Within r2SCAN+rVV10 shifted to the HSE06 gap, Tl$_{2}$S$_{3}$ (thallic sulfide) [No. 36] is found to have a long-wavelength limit of the optical refractive index n$_{∞}$ of 2.85, an ε$_{inf}$ of 8.15, a n at 589 nm of 3.30, a static electronic birefringence of 0.190, a Δn at 589 nm of 0.327 and a direct absorption edge (α = 1 μm⁻¹) of 1.64 eV. Within r2SCAN shifted to the HSE06 gap, HgCd$_{2}$F$_{6}$ [No. 136] is found to have a long-wavelength limit of the optical refractive index n$_{∞}$ of 1.58, an ε$_{inf}$ of 2.51, a n at 589 nm of 1.60, a static electronic birefringence of 0.028, a Δn at 589 nm of 0.028 and a ν$_{d}$ of 43. Cs$_{2}$HgCdCl$_{6}$ [No. 225] was studied in r2SCAN+rVV10 shifted to the HSE06 gap, where its long-wavelength limit of the optical refractive index n$_{∞}$ equals 1.88, its ε$_{inf}$ equals 3.54, its n at 589 nm equals 1.95, its direct absorption edge (α = 1 μm⁻¹) equals 2.77 eV, its calculated energy difference ΔE (absorption onset minus band gap) equals 1.02 eV and its direct absorption edge (α = 10 μm⁻¹) equals 4.23 eV. Within r2SCAN shifted to the HSE06 gap, Yb$_{2}$Ge$_{2}$O$_{7}$ (ytterbium pyrogermanate) [No. 227] is found to have a long-wavelength limit of the optical refractive index n$_{∞}$ of 1.88, an ε$_{inf}$ of 3.52, a n at 589 nm of 1.90, a ν$_{d}$ of 59, a direct absorption edge (α = 1 μm⁻¹) of 4.81 eV and a calculated energy difference ΔE (absorption onset minus band gap) of 0.23 eV.